InAl₃P₄ (P4̄m2), point defect Ga_Al (site 1 of 2), 1 of 12 replaced
functional: hybrid DFT (HSE06)
computed width of the largest electronic gap close to EF: 2.220 eV
computed electronic gap between occupied and empty levels: 2.220 eV

(010)-oriented V₂Se₃ surface (P2₁/m), thickness t = 8.2 Å
functional: PET-OMat-S (machine-learned potential)
specific surface energy: 0.55 J m⁻²

Sb4O5Cl2 (P21/c), S substituting for Cl, 1 in 8
functional: DFT (PBEsol)
net magnetic moment of the simulation cell (spin only): 1 μB
max. atomic spin moment ms: 0.325 μB

TiHf₂C₂N (P3m1), point defect P_C (next to 3 Hf and 3 Ti), 1 of 8 replaced
functional: DFT (PBEsol)
DOS within ~0.4 eV of EF: 0.283 states/eV per atom